## WVZrSnS8 (space group P-1)
SevenNet-l3i5 (machine-learned potential) results
bulk modulus: 31 GPa